Computed values

| crystal | symmetry | case | method | remark | total magnetic moment per cell [Bohr magnetons] | largest on-site spin moment [Bohr magnetons] |
|---|---|---|---|---|---|---|
| orthorhombic ordered Cd$_{0.5}$Zn$_{0.5}$S | Pmm2 | neutral vacant Zn site (Va$_{Zn}$) (site 1 of 2), 24-atom simulation cell | PBEsol | doubtful | 0.456 | 0.092 |